{"formula": "CaCrF5", "sg": "C2/c", "xc": "r2SCAN+U", "average self-force constant of Ca [N/m]": 145, "average self-force constant of Cr [N/m]": 465, "average self-force constant of F [N/m]": 131}
{"formula": "ordered Sr₀.₅Ca₁.₅Ge", "sg": "Pmc2₁, orthorhombic", "xc": "DFT (r2SCAN)", "average self-force constant of Sr [N/m]": 56, "average self-force constant of Ca [N/m]": 64, "average self-force constant of Ge [N/m]": 69}